Computed values

Crystal	System	Method	Remark	C 1s binding energy (referenced to the vacuum level of the adsorbate-free surface, calibrated to one measured line) [eV]
TMS-silylated amorphous SiO2 with 2.1 O-SiMe3 and 2.1 OH per nm²	C atom (in C5H10O2; bonded to 2 O and C, and to C of the surface) of reacted tBuCOOH (turned into C6H13O2 (with CH3 from the slab, on Si)), surface coverage 0.69 nm⁻²	PBEsol ΔSCF on r2SCAN+rVV10 geometries	its lab check passed, but had no case like this; one small patch, and a learned potential made the glass; the surface is metastable, as it has a lower form; other products may be lower	292.31
bare zinc-blende ZnS(110)	C atom (bonded to 3 H and C) of intact adsorbed EtOH, coverage 0.82 per nm²	PBEsol ΔSCF on r2SCAN+rVV10 geometries	its lab check passed, but had no case like this	290.60